DFT results

[DFT-LDA] RbAg3F6 (Cmmm, orthorhombic), cell parameters taken from KAg3F6: density of states within about 0.2 eV of the Fermi energy = 0.411 states/eV per atom
[DFT (PBEsol)] CdSnAs2 (Ama2, orthorhombic), (001) in-plane biaxial strain of +1.5%, no out-of-plane cell relaxation: density of states within about 0.4 eV of the Fermi energy = 0.150 states/eV per atom, ΔE vs. the undeformed cell = 4.103 meV per atom, mean in-plane stress (negative in compression) = 1.619 GPa